r2SCAN predicts that Ba<sub>3</sub>Si<sub>2</sub>O<sub>7</sub> (R-3c) has a magnetic moment of 0.00 μB/atom.